Computed values

half-Heusler TiRhSb, (111) surface plane; r2SCAN meta-GGA (remark: may be polar); surface energy γ 1.8 J m-2
tetragonal copper indium aluminum sulfide Cu2InAlS4 in #82; HSE06 hybrid DFT; computed lowest direct bandgap 2.11 eV; density 4.11 g/cm³; decomposition energy (negative if stable) 3 meV atom⁻¹